Compound & Theory & Remark & Result \\
\hline
SrO(100) [Fm$\bar{3}$m] covered by Mo$_{2}$GaC(0001) [P6$_{3}$/mmc] & r2SCAN+rVV10 & this method failed a lab check: work of separation & work of separation 1.10 J/m² \\
I-42d SiO2(001) on R-3m NaScO2(10-14) & r2SCAN+rVV10 & - & work of separation 1.33 J/m²; shortest distance across 1.62 Å; interface dipole 3.68 eV \\
CsH(110) [Fm$\bar{3}$m] covered by Si$_{3}$N$_{4}$(10$\bar{1}$0) [P31c] & r2SCAN+rVV10 & - & work of separation 2.06 J/m²; shortest distance across 1.49 Å; interface dipole 1.46 eV \\
MgPdF$_{6}$(11$\bar{2}$0) [R$\bar{3}$] covered by GeO$_{2}$(100) [P4$_{2}$/mnm] & r2SCAN+rVV10 & - & work of separation 0.53 J/m²; shortest distance across 1.96 Å; interface dipole -0.19 eV \\
ZnCl$_{2}$(010) [Pna2$_{1}$] covered by YCuS$_{2}$(100) [Pnma] & r2SCAN+rVV10 & - & work of separation 0.80 J/m²; shortest distance across 2.24 Å; interface dipole -0.89 eV \\
HgCdTe$_{2}$(001) [P$\bar{4}$m2] [zincblende (100)] covered by Hf$_{2}$Si(001) [I4/mcm] & r2SCAN+rVV10 & this method failed a lab check: work of separation & work of separation 2.55 J/m² \\
NbB(111) [Cmcm] covered by Al(111) [Fm$\bar{3}$m] & r2SCAN+rVV10 & - & work of separation 3.28 J/m²; shortest distance across 2.20 Å; contact potential -0.09 eV \\
Cu(100) [Fm$\bar{3}$m] covered by HfSiS(001) [P4/nmm] & r2SCAN+rVV10 & - & work of separation 1.48 J/m²; shortest distance across 2.35 Å; contact potential 0.11 eV \\
Ga$_{2}$O$_{3}$(100) [C2/m] covered by Sn(100) [I4$_{1}$/amd] & r2SCAN+rVV10 & this method failed a lab check: work of separation & work of separation 0.46 J/m² \\
BeSe(110) [F$\bar{4}$3m] covered by Hf$_{2}$Ge(112) [I4/mcm] & r2SCAN+rVV10 & this method failed a lab check: work of separation & work of separation 1.79 J/m² \\
bilayer Li2TeO3 & r2SCAN+rVV10 & - & work of separation 0.281 J/m²; shear stiffness 40.9 GPa/nm; gap between the layers' outermost nuclei 2.315 Å \\
MoTe$_{2}$(0001) [P6$_{3}$/mmc] covered by Ir$_{4}$Si$_{5}$(100) [P2$_{1}$/m] & r2SCAN+rVV10 & this method failed a lab check: work of separation & work of separation 0.88 J/m² \\
BaB$_{2}$Se$_{6}$(001) [Cmce] covered by Al(110) [Fm$\bar{3}$m] & r2SCAN+rVV10 & this method failed a lab check: work of separation & work of separation 0.69 J/m² \\
Ru(0001)/scheelite-type CaWO$_{4}$(001) stack & r2SCAN+rVV10 & this method failed a lab check: a work of adhesion's change between two substrates & work of separation 0.96 J/m²; work of adhesion (at most twice the metal's surface energy) 0.96 J/m²; contact angle 135 degrees \\
TiC(100) [Fm$\bar{3}$m] covered by K(110) [Im$\bar{3}$m] & r2SCAN+rVV10 & - & work of separation 0.87 J/m²; shortest distance across 2.90 Å; contact potential -2.14 eV \\
In$_{2}$O$_{3}$(110) [Ia$\bar{3}$] covered by ScNi$_{2}$(110) [Fd$\bar{3}$m] & r2SCAN+rVV10 & this method failed a lab check: work of separation & work of separation 3.37 J/m² \\
Cs$_{2}$TeBr$_{6}$(111) [Fm$\bar{3}$m] covered by CaCd$_{2}$Sb$_{2}$(0001) [P$\bar{3}$m1] & r2SCAN+rVV10 & - & work of separation 0.47 J/m²; shortest distance across 2.87 Å; interface dipole -0.31 eV \\
BaHBr(001) [P4/nmm] covered by Bi(01$\bar{1}$5) [R$\bar{3}$m] & r2SCAN+rVV10 & this method failed a lab check: work of separation & work of separation 0.24 J/m² \\
GaN(110) [F$\bar{4}$3m] covered by MoTe$_{2}$(0001) [P6$_{3}$/mmc] & r2SCAN+rVV10 & - & work of separation 0.50 J/m²; shortest distance across 3.02 Å; interface dipole -0.62 eV \\
Pmmn Cu3Sn(001) on I4/mmm Bi2O2Se(112) & r2SCAN+rVV10 & this method failed a lab check: work of separation & work of separation 0.83 J/m² \\
Pb(001) on NbB(010) (CrB structure) & r2SCAN+rVV10 & - & work of separation 2.59 J/m²; work of adhesion (at most twice the metal's surface energy) 0.93 J/m²; contact angle 0 degrees; spacing 2.16 Å \\
P-4m2 Si3Ge(210) [diamond structure (310)] on P63/mmc SrAgP(10-12) & r2SCAN+rVV10 & - & work of separation 1.51 J/m²; shortest distance across 2.24 Å; interface dipole 1.45 eV \\
Rb$_{2}$Se$_{3}$(010) [Cmc2$_{1}$] covered by TbHg(100) [Pm$\bar{3}$m] & r2SCAN+rVV10 & this method failed a lab check: work of separation & work of separation 0.79 J/m² \\
Sc$_{2}$Se$_{3}$(001) [Fddd] covered by Ba$_{3}$SnO(110) [Pm$\bar{3}$m] & r2SCAN+rVV10 & this method failed a lab check: work of separation & work of separation 1.14 J/m² \\
ZnSiN$_{2}$(010) [Pna2$_{1}$] covered by InPO$_{4}$(011) [Cmcm] & r2SCAN+rVV10 & - & work of separation 1.78 J/m²; shortest distance across 1.71 Å; interface dipole 0.39 eV \\
CaGeN$_{2}$(101) [I$\bar{4}$2d] covered by Ag$_{2}$F(10$\bar{1}$0) [P$\bar{3}$m1] & r2SCAN+rVV10 & this method failed a lab check: work of separation & work of separation 2.19 J/m² \\
InGaP$_{2}$(100) [P$\bar{4}$m2] [zincblende (110)] covered by ThNi$_{2}$(10$\bar{1}$0) [P6/mmm] & r2SCAN+rVV10 & this method failed a lab check: work of separation & work of separation 3.59 J/m² \\
Fm-3m Al(100) on Pnna GeAsSe(001) & r2SCAN+rVV10 & this method failed a lab check: work of separation & work of separation 0.43 J/m² \\
P213 RhSi(100) on I41/amd ZrSiO4(110) & r2SCAN+rVV10 & this method failed a lab check: work of separation & work of separation 0.68 J/m² \\
MgAg(110) [Pm$\bar{3}$m] covered by HoRh(110) [Pm$\bar{3}$m] & r2SCAN+rVV10 & - & work of separation 2.58 J/m²; shortest distance across 2.85 Å; contact potential -0.38 eV \\
CrCl$_{3}$(0001) [R$\bar{3}$] covered by C(0001) [P6$_{3}$/mmc] & r2SCAN+rVV10 & this method failed a lab check: work of separation & work of separation 0.29 J/m² \\
RuAl(110)/TiSi$_{2}$(001) (C54 type) stack & r2SCAN+rVV10 & this method failed its lab check & work of separation 4.64 J/m²; work of adhesion (at most twice the metal's surface energy) 4.64 J/m²; contact angle 44 degrees \\